DFT results

DFT-r2SCAN run on Ca2CdAs2 (Cmc2_1) finished: Fröhlich coupling constant αh = 0.75, electron Fröhlich coupling constant = 0.46
DFT-r2SCAN run on Y3CuGeSe7 (P63) finished: Fröhlich coupling constant αh = 1.3, electron Fröhlich coupling constant = 0.95
DFT-r2SCAN run on trechmannite AgAsS2 finished: Fröhlich coupling constant αh = 1.5, electron Fröhlich coupling constant = 1.7
DFT-r2SCAN run on AgGaO2 (Pna2_1) (remark: By 300 K the gap moves by over half of itself, which is too much for a theory of second order) finished: Fröhlich coupling constant αh = 5.6, electron Fröhlich coupling constant = 0.97
DFT-r2SCAN run on GaAl3N4 (Cm) finished: Fröhlich coupling constant αh = 1.6, electron Fröhlich coupling constant = 0.64
DFT-r2SCAN run on Ba4Zr3TiO12 (I4mm) finished: Fröhlich coupling constant αh = 4.4, electron Fröhlich coupling constant = 2.9
DFT-r2SCAN run on ordered Hf0.75Zr0.25O2 (I-42m) finished: Fröhlich coupling constant αh = 3.9, electron Fröhlich coupling constant = 3.0
DFT-r2SCAN run on wurtzite ZnO (P6_3mc) finished: Fröhlich coupling constant αh = 2.0, electron Fröhlich coupling constant = 0.73